Calculated properties

crystal; symmetry; functional; reflection dip wavelength λ_dip [nm]; R at the reflectance dip [%]
Ag3 Se1 Te1; R32, no. 155; DFT (r2SCAN); 490; 27